Zr2O [P42/mnm], (001) surface, 4.9 Å film; HSE (remark: doubtful: it includes the strain energy of another functional's geometry); surface energy σ: 1.77 J/m²
Tl2CdGeSe4 [I-42m], (001) face, film 16.7 angstroms in thickness; r²SCAN; surface energy σ: 0.76 J/m²